{"formula": "barium titanium oxide Ba4Ti3O10", "sg": "Fmm2", "case": "(120) surface plane, terminated by a half-occupied layer of O over BaO, Ti, a half-occupied layer of O, BaO, 2 O, Ti, a half-occupied layer of O and BaO", "xc": "DFT (r2SCAN)", "surface formation energy [J/m2]": 1.09}
{"formula": "Sc3ZrO6", "sg": "P21/m", "case": "(001) surface, ending in O over ScO", "xc": "DFT (r2SCAN)", "surface formation energy [J/m2]": 1.86}
{"formula": "Na4FeO4", "sg": "P-1", "case": "(001) surface, ending in Na over O", "xc": "r2SCAN+U", "surface formation energy [J/m2]": 0.66}
{"formula": "tetragonal LaC2 (101) surface", "case": "terminated by a half-occupied layer of La over C", "xc": "DFT (r2SCAN)", "surface formation energy [J/m2]": 1.53}
{"formula": "Y-Pt-In compound Y2Pt2In", "sg": "P4/mbm", "case": "(110) surface plane, terminated by a half-occupied layer of In over Y", "xc": "DFT (r2SCAN)", "surface formation energy [J/m2]": 1.35}
{"formula": "perovskite ScGdO3 (100) surface", "case": "terminated by 2 O over GdO", "xc": "DFT (r2SCAN)", "surface formation energy [J/m2]": 1.38}
{"formula": "murchisite (Cr5S6)", "case": "(2-1-14) surface plane, terminated by 3 S over 5 Cr", "xc": "DFT (r2SCAN)", "surface formation energy [J/m2]": 0.66}
{"formula": "GaNaH3BP2O10 (10-1) surface", "sg": "C2/c", "case": "terminated by a half-occupied layer of O over P, HO, O, a half-occupied layer of O and O", "xc": "DFT (r2SCAN)", "surface formation energy [J/m2]": 0.70}
{"formula": "Hf2Cr2C3", "sg": "C2/m", "case": "(31-1) surface, ending in Cr over Hf2C3", "xc": "DFT (r2SCAN)", "surface formation energy [J/m2]": 1.92}
{"formula": "Mg2SnGeN4", "sg": "Pmn21", "case": "(010) surface, ending in Mg2N2 over SnGeN", "xc": "DFT (r2SCAN)", "surface formation energy [J/m2]": 1.36}
{"formula": "lanthanum ruthenium boride LaRu2B2", "sg": "Fddd", "case": "(010) surface plane, terminated by B over LaRu2", "xc": "DFT (r2SCAN)", "surface formation energy [J/m2]": 2.01}
{"formula": "NiYBC (101) surface", "sg": "P4/nmm", "case": "terminated by Y over Ni", "xc": "DFT (r2SCAN)", "surface formation energy [J/m2]": 2.42}
{"formula": "Zn3(HPO4)(SeO3)2·H2O (011) surface", "sg": "P-1", "case": "terminated by ZnHSe over O", "xc": "DFT (r2SCAN)", "surface formation energy [J/m2]": 0.44}
{"formula": "erbium cobalt silicide ErCoSi", "sg": "Pnma", "case": "(101) surface plane, terminated by Er over ErSi", "xc": "DFT (r2SCAN)", "surface formation energy [J/m2]": 1.31}
{"formula": "V2P4S13", "sg": "P-1", "case": "(10-1) surface, ending in 7 S over 2 S", "xc": "r2SCAN+rVV10", "surface formation energy [J/m2]": 0.10}
{"formula": "manganese titanium oxide Mn2TiO6", "sg": "P-31m", "case": "(10-10) surface plane, terminated by a half-occupied layer of MnO2 over a half-occupied layer of MnO2 and TiO2", "xc": "r2SCAN+U", "surface formation energy [J/m2]": 1.76}
{"formula": "Ca3Si2As4", "sg": "P21/c", "case": "(10-1) surface, ending in Si over SiAs", "xc": "DFT (r2SCAN)", "surface formation energy [J/m2]": 0.55}
{"formula": "chromium rhodium nitride Cr3RhN", "sg": "Pm-3m", "case": "(111) surface plane, terminated by a half-occupied layer of N over Cr3Rh", "xc": "DFT (r2SCAN)", "surface formation energy [J/m2]": 2.21}
{"formula": "Ca-Rh-In compound CaRh2In2", "sg": "P4/mbm", "case": "(201) surface plane, terminated by Rh over In", "xc": "DFT (r2SCAN)", "surface formation energy [J/m2]": 0.98}
{"formula": "Sr2CoWO6", "sg": "P21/c", "case": "(010) surface, ending in O over O", "xc": "r2SCAN+U", "surface formation energy [J/m2]": 1.09}
{"formula": "antifluorite Rb2O", "sg": "Fm-3m", "case": "(110) surface, ending in half a plane of Rb2O over Rb2O", "xc": "r2SCAN+rVV10", "surface formation energy [J/m2]": 0.35}
{"formula": "zirconium iron phosphide ZrFeP", "sg": "Pnma", "case": "(101) surface plane, terminated by ZrP over Zr", "xc": "DFT (r2SCAN)", "surface formation energy [J/m2]": 2.05}
{"formula": "calcium platinum germanide CaPtGe2", "sg": "Cmcm", "case": "(100) surface plane, terminated by CaPtGe2 over CaPtGe2", "xc": "DFT (r2SCAN)", "surface formation energy [J/m2]": 1.03}
{"formula": "SrRhF6", "sg": "P-1", "case": "(10-1) surface, ending in F over F, F and SrRh", "xc": "DFT (r2SCAN)", "surface formation energy [J/m2]": 0.25}
{"formula": "calcite-type MnCO3 (01-12) surface", "case": "terminated by a half-occupied layer of CO over O", "xc": "r2SCAN+U", "surface formation energy [J/m2]": 0.78}
{"formula": "L12 LaPd3", "sg": "Pm-3m", "case": "(100) surface, ending in half a plane of Pd over LaPd", "xc": "DFT (r2SCAN)", "surface formation energy [J/m2]": 1.54}
{"formula": "ZrAsO4F (001) surface", "sg": "C2/m", "case": "terminated by O over As", "xc": "DFT (r2SCAN)", "surface formation energy [J/m2]": 0.81}
{"formula": "barium silver nitride Ba8AgN2", "sg": "C2/m", "case": "(010) surface plane, terminated by 2 Ba over Ba4AgN2", "xc": "r2SCAN+rVV10", "surface formation energy [J/m2]": 0.25}
{"formula": "magnesium mercury selenide Mg3Hg2Se5", "sg": "I-4m2", "case": "(100) surface plane, terminated by Mg3Hg2Se5 over Mg3Hg2Se5", "xc": "r2SCAN+rVV10", "surface formation energy [J/m2]": 0.49}
{"formula": "anti-Ruddlesden–Popper Ca4As2O (103) surface", "sg": "I4/mmm", "case": "terminated by a half-occupied layer of Ca over As", "xc": "DFT (r2SCAN)", "surface formation energy [J/m2]": 0.97}
{"formula": "jeppeite (Ti6K2O13)", "case": "(010) surface plane, terminated by Ti6K2O13 over Ti6K2O13", "xc": "DFT (r2SCAN)", "surface formation energy [J/m2]": 0.86}
{"formula": "MnNb3S6", "sg": "P6322", "case": "(0001) surface, ending in half a plane of Mn over 3 S", "xc": "DFT (r2SCAN)", "surface formation energy [J/m2]": 0.61}